Calculated properties

With PBE+D3(BJ), we obtain for Sb4As3I3 (#12) (-2% biaxial strain parallel to (001)) a density of states within about 0.2 eV of the Fermi level of 0.451 states/eV per atom, an energy relative to the unstrained cell of 3.689 meV/atom and a mean in-plane stress, positive in tension of -0.923 GPa.

Calculations on InCuCoSb (#31) (-1.2% biaxial strain parallel to (001)) with optB88-vdW yield a density of states within about 0.2 eV of the Fermi level of 0.647 states/eV per atom.